First-principles data

Formula & Symmetry & Case & Method & Remark & Result \\
\hline
amorphous MgAl$_{2}$O$_{4}$ with one added Mo atom & - & charge state +2, E$_{F}$ at midgap, averaged over the lowest-energy site of each cell & DD-PBE0 on r2SCAN geometries & not checked against measurements; a learned potential made the glass & incorporation energy relative to an isolated Mo atom -3.00 eV \\
amorphous Ta$_{2}$O$_{5}$ with one added Rh atom & - & charge state +3, E$_{F}$ at midgap, averaged over the lowest-energy site of each cell & r²SCAN & not checked against measurements; a learned potential made the glass & E$_{sol}$ (ref. bulk Rh) 1.37 eV; incorporation energy relative to an isolated Rh atom -4.04 eV \\
borosilicate glass with four B to 15 Si (modelled as Si30B8O72) & - & one N2 molecule, at one cell's lowest site, centred 3.22 Å from the nearest atom of the undisturbed glass, closest contact N to O 3.06 Å & r2SCAN on r2SCAN+rVV10 geometries & not checked against measurements; the glass is a bond-switching model & binding energy of the dissolved species in the host (free gas as zero, negative if bound) -0.10 eV \\
an extra Sn atom in hydrogenated amorphous silicon carbonitride (SiCN:H) with 21% H & - & charge 0, mean over cells' lowest sites & r²SCAN & not checked against measurements; the glass is a bond-switching model; the guest binds to a flaw of the glass in some cells; the glass settled further in some cells & E$_{sol}$ (ref. bulk Sn) 0.81 eV; incorporation energy relative to an isolated Sn atom -2.32 eV \\
TiSi & Pnma & Rh on Ti's site & PBEsol on r2SCAN geometries & not checked against measurements & solution energy of Rh relative to bulk Rh and bulk Ti 1.36 eV \\
rhodium silicide RhSi & Pnma & interstitial carbon atom, energetically preferred site, relative to C in diamond & PBEsol on rescaled r2SCAN geometries & not checked against measurements & solution energy E$_{sol}$ excluding zero-point energy 3.33 eV \\
tantalum carbide TaC & Fm-3m & antimony at the carbon position, Δμ$_{i}$ ≤ 0 and vacancy E$_{f}$ ≥ 0 as the only bounds on the rich limits, no limits from other compounds & optB86b-vdW on r2SCAN geometries & not checked against measurements; may not be converged with the cell's size & dissolution energy of Sb from bulk Sb (Ta-rich) 7.62 eV; dissolution energy of Sb from bulk Sb (C-rich) 8.22 eV \\
titanium nitride Ti$_{2}$N & P4$_{2}$/mnm & scandium at the titanium position & PBEsol on r2SCAN geometries & not checked against measurements & solution energy of Sc relative to bulk Sc and bulk Ti 0.50 eV \\
amorphous HfAl2O5 & - & one N2 molecule, at one cell's lowest site, centred 2.13 Å from the nearest atom of the undisturbed glass, closest contact N to Al 2.20 Å & PBE0-D3(BJ) on r2SCAN+rVV10 geometries & not checked against measurements; a learned potential made the glass; bonds of the glass change; for the intact gas, which may also react with the glass & binding energy of the dissolved species in the host (free gas as zero, negative if bound) 1.85 eV \\
TiSi2 & Cmcm & interstitial Nb & RPBE on r2SCAN geometries & not checked against measurements; it pushes an atom of Ti off its site & solution energy of Nb relative to bulk Nb 4.03 eV \\
zirconium nitride ZrN & Fm-3m & germanium at the nitrogen position, Δμ$_{i}$ ≤ 0 and vacancy E$_{f}$ ≥ 0 as the only bounds on the rich limits, no limits from other compounds & PBEsol on r2SCAN geometries & not checked against measurements & dissolution energy of Ge from bulk Ge (Zr-rich) 2.65 eV; dissolution energy of Ge from bulk Ge (N-rich) 5.62 eV \\
tantalum nitride TaN & P-62m & nickel at the tantalum position, lowest-energy inequivalent site & optB86b-vdW on r2SCAN geometries & not checked against measurements; may not be converged with the cell's size & solution energy of Ni relative to bulk Ni and bulk Ta 3.46 eV \\
titanium aluminum carbide Ti$_{2}$AlC & P6$_{3}$/mmc & tin at the titanium position & r²SCAN & not checked against measurements & solution energy of Sn relative to bulk Sn and bulk Ti 3.53 eV \\
tantalum nitride Ta$_{5}$N$_{6}$ & P6$_{3}$/mcm & germanium at the nitrogen position & RPBE on r2SCAN geometries & not checked against measurements & solution energy of Ge relative to bulk Ge and N$_{2}$ 4.57 eV \\
intermetallic PtAl$_{2}$ & Fm-3m & silver at the platinum position, Δμ$_{i}$ ≤ 0 and vacancy E$_{f}$ ≥ 0 as the only bounds on the rich limits, no limits from other compounds & PBEsol on r2SCAN geometries & not checked against measurements & dissolution energy of Ag from bulk Ag (Pt-rich) 2.41 eV; dissolution energy of Ag from bulk Ag (Al-rich) -0.18 eV \\
amorphous ZrO$_{2}$ with one added Ge atom & - & charge state +3, E$_{F}$ at midgap, averaged over the lowest-energy site of each cell & HSE06 on r2SCAN geometries & not checked against measurements; a learned potential made the glass; charge or spin leaves the guest in some cells & incorporation energy relative to an isolated Ge atom -3.58 eV \\
titanium silicide Ti$_{5}$Si$_{3}$ & P6$_{3}$/mcm & bismuth at the titanium position, lowest-energy inequivalent site & PBEsol on r2SCAN geometries & not checked against measurements & solution energy of Bi relative to bulk Bi and bulk Ti 3.23 eV \\
niobium silicide NbSi$_{2}$ & P6$_{2}$22 & titanium at the niobium position & RPBE on r2SCAN geometries & not checked against measurements & solution energy of Ti relative to bulk Ti and bulk Nb -0.03 eV \\
intermetallic OsAl & Pm-3m & iridium at the osmium position, Δμ$_{i}$ ≤ 0 and vacancy E$_{f}$ ≥ 0 as the only bounds on the rich limits, no limits from other compounds & optB86b-vdW on r2SCAN geometries & not checked against measurements & dissolution energy of Ir from bulk Ir (Os-rich) -1.24 eV; dissolution energy of Ir from bulk Ir (Al-rich) -1.97 eV \\
CoSi2 & Fm-3m & F trapped at a vacancy of Si, F next to 1 Si and 2 Co, including the vacancy's formation, F taken from HF with release of H2, removed Si referred to the pure element & PBEsol on rescaled r2SCAN geometries & not checked against measurements & solution energy E$_{sol}$ excluding zero-point energy 3.64 eV; solution energy including r2SCAN zero-point energy 3.59 eV \\
molybdenum silicide Mo$_{3}$Si & Pm-3n & one C atom captured by the Mo monovacancy, C neighbors: 1 Si + 5 Mo, incl. vacancy formation energy, μ(C) = μ(diamond), μ(Mo) = μ(elemental Mo) & r²SCAN & not checked against measurements & solution energy E$_{sol}$ excluding zero-point energy 3.59 eV \\
Nb4N3 & I4/mmm & Si on N's site, the lowest of the inequivalent sites, rich limits set by the pure elements or spontaneous vacancies, ignoring other compounds & r²SCAN & not checked against measurements & dissolution energy of Si from bulk Si (Nb-rich) 2.93 eV; dissolution energy of Si from bulk Si (N-rich) 5.10 eV \\
hafnium carbide HfC & Fm-3m & interstitial ruthenium atom & r²SCAN & not checked against measurements & solution energy of Ru relative to bulk Ru 8.67 eV \\
Cu & Fm-3m & interstitial bromine atom, energetically most favorable site, Br supplied by HBr precursor, H$_{2}$ given off & r2SCAN+rVV10 on rescaled r2SCAN geometries & not checked against measurements; the small cell strains the interstitial, raising its energy & solution energy E$_{sol}$ excluding zero-point energy 6.12 eV; solution energy including r2SCAN zero-point energy 6.13 eV \\